Formula & Case & Theory & Remark & Energy of the crystal that it was cut from relative to the bulk monoclinic (P21/c) phase [meV per cation] \\
\hline
freestanding ZrO2 membrane with (011) faces and 8 cation layers, derived from the polar oIII polymorph (Pca2_1) & polar c axis, coverage of 1 HCl per 38 Å² on each face & PBEsol on r2SCAN+rVV10 geometries & not checked against measurements & 52.3 \\